DFT results

compound & space group & theory & remark & energy of mixing from Ba2CaTaO6 and Sr2CaTaO6 in the C2/m structure [meV/atom] \\
\hline
BaSrCaTaO6 & Cm & r2SCAN meta-GGA & doubtful: the cell and its end members may not have kept one structure & 5.806 \\